Simulation summary

DFT (r2SCAN) gives Na2TiTeO6 (R-3) an electron effective mass of 0.60 m₀. rVV10 predicts that ordered W0.6Mo0.4SSe (Cm) (remark: doubtful) has an electron effective mass of 0.66 m₀. DFT (r2SCAN) gives Cd3Mg2ZnSe5Te (Cm) an electron effective mass of 0.14 m₀. DFT (r2SCAN) gives magnesium tungstate (I4_1/a) an electron effective mass of 1.37 m₀.